Calculated properties

Calculations on the (101) surface of tetragonal Hf4MoGe3 (I4/mcm, no. 140) (film 9.3 angstroms in thickness) with HSE yield a calculated band gap of 0.00 eV.
With optB88-vdW, we obtain for a two-dimensional crystal of triclinic Ti2PdS6 (P-1, no. 2) (3 monolayers) a calculated band gap of 0.30 eV.
Calculations on Ag2GaBO4 (I-4) with HSE yield a calculated band gap of 2.10 eV.
Calculations on hexagonal CaAgBi (P63mc, no. 186) with r2SCAN+D4 (remark: doubtful: the gap is so narrow that the bands may be crossed or inverted) yield a calculated band gap of 0.09 eV.
With MS-PBEl, we obtain for orthorhombic Zr3Rh2PdAl2In (Amm2, no. 38) a calculated band gap of 0.00 eV.
Calculations on ZrTiGe2O8 (Cmm2) with GGA-PBEsol yield a calculated band gap of 1.78 eV.
With HSE, we obtain for the (11-20) surface of Ga2AlBAs4 (R3m) (3.9 Å film) a calculated band gap of 2.30 eV.
Calculations on tetragonal YScAs (P4/nmm, no. 129) with WC yield a calculated band gap of 0.00 eV.
With r²SCAN, we obtain for triclinic Ag2HgGeTeSSe2 (P1, no. 1) (remark: doubtful: the gap is so narrow that the bands may be crossed or inverted) a calculated band gap of 0.12 eV.
Calculations on the (100) surface of orthorhombic Cd2ZnS2Te (Imm2, no. 44) (film 8.3 angstroms in thickness) with HSE yield a calculated band gap of 2.31 eV.
With HSE, we obtain for the (110) surface of tetragonal Ti2MoNi (P4/mmm, no. 123) (film 6.6 angstroms in thickness) a calculated band gap of 0.00 eV.
With HSE12s, we obtain for ZrCo2Al (Pm-3m) a calculated band gap of 0.00 eV.